Calculated properties

Q: What does PET-OMat-S (machine-learned potential) give for the lanthanum praseodymium zinc silicide LaPrZn6Si4 (P6/mmm) (remark: doubtful: the cell and its end members may not have kept one structure)?
A: The excess enthalpy over a mechanical mixture of P6/mmm LaZn3Si2 and P6/mmm PrZn3Si2 is 0.647 meV/atom.